Calculated properties

HSE06 run on TiRhAl₂ [P6̄m2], in the TiAgAl₂ lattice finished: near-Fermi-level density of states (DOS, window half-width ≈ 0.2 eV) = 0.498 states/eV per atom, mean Fermi speed = 5.819 10⁵ m/s
HSE06 run on V₃B₂ [P4/mbm] finished: near-Fermi-level density of states (DOS, window half-width ≈ 0.2 eV) = 0.239 states/eV per atom
HISS run on SrTiPt2Ga [I-4m2] finished: near-Fermi-level density of states (DOS, window half-width ≈ 0.2 eV) = 0.675 states/eV per atom
mBEEF run on Ti₃Pt₂CoAl₃ [P6̄2m] finished: near-Fermi-level density of states (DOS, window half-width ≈ 0.2 eV) = 0.420 states/eV per atom
TPSS run on NaZr2SbTe2 [R-3m] finished: near-Fermi-level density of states (DOS, window half-width ≈ 0.2 eV) = 0.374 states/eV per atom
HSEsol run on hcp Hf, (101̄0) in-plane biaxial strain of -1% finished: near-Fermi-level density of states (DOS, window half-width ≈ 0.2 eV) = 0.493 states/eV per atom, mean Fermi speed = 5.580 10⁵ m/s, strain energy = 2.549 meV per atom, half-trace of the in-plane stress tensor (compression negative) = -2.033 GPa
PBEsol run on MnAuGa [P63/mmc] finished: near-Fermi-level density of states (DOS, window half-width ≈ 0.2 eV) = 0.571 states/eV per atom, spin polarization ratio near the Fermi energy = -44.69 %, highest spin moment of any atom = 3.548 μ_B
M06-SX run on IrPtNiAl₃ [P4mm] finished: near-Fermi-level density of states (DOS, window half-width ≈ 0.2 eV) = 0.183 states/eV per atom
r2SCAN-L run on L12 NbRh₃, (110) in-plane biaxial strain of +1.5% finished: near-Fermi-level density of states (DOS, window half-width ≈ 0.2 eV) = 0.619 states/eV per atom, mean Fermi speed = 4.867 10⁵ m/s, strain energy = 10.20 meV per atom, half-trace of the in-plane stress tensor (compression negative) = 7.428 GPa
r2SCAN run on MgLa₂Al [P4/mmm] finished: near-Fermi-level density of states (DOS, window half-width ≈ 0.2 eV) = 0.824 states/eV per atom, mean Fermi speed = 2.602 10⁵ m/s, Drude plasma energy ħω_p averaged over directions = 2.756 eV, unscreened plasma energy in the basal plane = 2.456 eV, unscreened plasma frequency along c = 3.274 eV, direction-averaged resistivity scaling figure of merit (ρ_0λ) = 22.32 10⁻¹⁶ Ω m²
LDA (VWN) run on ZrNiSi4 [R-3m], on the lattice of TiNiSi4 finished: near-Fermi-level density of states (DOS, window half-width ≈ 0.2 eV) = 0.250 states/eV per atom
HSE06 run on NiAlGe [F4̄3m], at 12 GPa finished: near-Fermi-level density of states (DOS, window half-width ≈ 0.2 eV) = 0.256 states/eV per atom, mean Fermi speed = 11.54 10⁵ m/s
PBEsol run on La₂PtPdP₂ [P6̄m2], (0001) in-plane biaxial strain of +2% finished: near-Fermi-level density of states (DOS, window half-width ≈ 0.2 eV) = 0.297 states/eV per atom, strain energy = 12.51 meV per atom, half-trace of the in-plane stress tensor (compression negative) = 4.721 GPa
LDA run on LaTi₂Ga₂ [I4/mmm] finished: near-Fermi-level density of states (DOS, window half-width ≈ 0.2 eV) = 1.500 states/eV per atom, highest spin moment of any atom = 0.000 μ_B
PBEsol run on Ti₂VRh [P4/mmm] finished: near-Fermi-level density of states (DOS, window half-width ≈ 0.2 eV) = 1.014 states/eV per atom, mean Fermi speed = 3.341 10⁵ m/s, VRH shear modulus G = 72.11 GPa, isotropic Young's modulus in the Voigt–Reuss–Hill (VRH) scheme = 191.0 GPa, elastic stiffness constant C11 = 249.8 GPa, elastic stiffness constant C12 = 173.7 GPa
HSE06 run on Zn5Ag [P4/mmm], on the lattice of Au5Ag finished: near-Fermi-level density of states (DOS, window half-width ≈ 0.2 eV) = 0.289 states/eV per atom